First-principles data

Nb5S8 (space group C2/m), sheet, 2 layers | PBE+D3(BJ) | density of states within about 0.2 eV of the Fermi level 0.336 states/eV per atom
monoclinic Pt₃CrSe₈ (space group No. 10), 2D sheet, 1 layer | LDA | density of states within about 0.2 eV of the Fermi level 0.514 states/eV per atom | spin polarisation near the Fermi level 50.00 % | largest spin moment on one atom 2.490 μB